Calculated properties

According to PBE0-D3(BJ)//ωB97X-D3(BJ), the reactant complex of the gas-phase oxidative addition Rh(EtCp)(CO) + PH3 → RhH(EtCp)(PH2)(CO) (2S+1 = 1) (remark: not checked against measurements) has a ΔH_298 with respect to the isolated reactants of -200.4 kJ mol⁻¹.
At the PW6B95-D3(BJ)//ωB97X-D3(BJ) level, the product complex of the gas-phase protolysis Ru(Me-amd)2(CO)2 + HI → Ru(Me-amd)I(CO)2 + HMe-amd (singlet; HMe-amd: N,N'-dimethylacetamidine, Me-amd: N,N'-dimethylacetamidinate) (remark: not checked against measurements) shows a ΔH_298 with respect to the isolated reactants of -154.5 kJ mol⁻¹.